{"formula": "Ti12AuGa3", "sg": "Pmmm", "xc": "r²SCAN", "3d orbital population per Ti atom (occupied states)": 3.0, "titanium 3d band centre (filled states only, Fermi level at zero) [eV]": -1.25, "5d orbital population per Au atom (occupied states)": 9.4, "gold 5d band centre (filled states only, Fermi level at zero) [eV]": -5.69, "4s orbital population per Ga atom (occupied states)": 1.2, "gallium 4s band centre (filled states only, Fermi level at zero) [eV]": -7.00}
{"formula": "Cs3La2PuS6", "sg": "C2/m", "xc": "r2SCAN+rVV10", "VB1–VB2 splitting in the spin channel of the VBM [eV]": 0.00, "depth of the opposite-spin valence-band top below the VBM [eV]": 1.51}
{"formula": "C33H20", "sg": "I-4", "xc": "HSE", "theoretical band gap [eV]": 4.22}
{"formula": "Ti2S3", "sg": "P-31c", "xc": "r²SCAN", "imaginary dielectric function ε_2 (interband only) at 0.5 eV": 28, "imaginary dielectric function ε_2 (interband only) at 0.75 eV": 25, "imaginary dielectric function ε_2 (interband only) at 1 eV": 25, "imaginary dielectric function ε_2 (interband only) at 1.25 eV": 15, "imaginary dielectric function ε_2 (interband only) at 1.5 eV": 9.2, "imaginary dielectric function ε_2 (interband only) at 2 eV": 6.4}
{"formula": "CaLaPdAu", "sg": "Amm2", "xc": "r²SCAN", "formation enthalpy [eV atom⁻¹]": -0.85}
{"formula": "Mg3Mn5O4(BO3)4", "sg": "P1", "xc": "r2SCAN+U", "theoretical min. direct gap [eV]": 1.11}
{"formula": "Ba4ZnTiTa2O12", "sg": "I4_1/amd", "xc": "r²SCAN", "energy separation ΔE to the next valence band [eV]": 0.00}
{"formula": "NaSiON", "sg": "Pca2_1", "xc": "r²SCAN", "energy separation ΔE to the next valence band [eV]": 0.31}
{"formula": "Au8In2Al3", "sg": "Cmmm", "xc": "r²SCAN", "density of states at the Fermi level with spin-orbit coupling [per eV per atom]": 0.30}
{"formula": "ZrVSi", "sg": "P4/nmm", "xc": "r²SCAN", "mean imaginary dielectric constant ε₂ due to interband transitions at wavelengths of 800 to 2500 nm": 34}
{"formula": "Ti2Cr4Si5", "sg": "Ibam", "xc": "r²SCAN", "3d orbital population per Ti atom (occupied states)": 3.0, "titanium 3d band centre (filled states only, Fermi level at zero) [eV]": -2.30, "3d orbital population per Cr atom (occupied states)": 5.4, "chromium 3d band centre (filled states only, Fermi level at zero) [eV]": -2.32, "3p orbital population per Si atom (occupied states)": 2.9, "silicon 3p band centre (filled states only, Fermi level at zero) [eV]": -4.29}
{"formula": "C14H16N2O2", "sg": "C2/c", "xc": "r2SCAN+rVV10", "oxygen electric field gradient (V_zz) [×10²¹ V/m²]": 17.0, "oxygen electric field gradient (EFG) asymmetry parameter": 0.78, "unsigned quadrupole coupling constant (QCC) of O [MHz]": 10.5, "highest ν_NQR(O) [MHz]": 2.89, "nitrogen electric field gradient (V_zz) [×10²¹ V/m²]": -8.68, "nitrogen electric field gradient (EFG) asymmetry parameter": 0.22}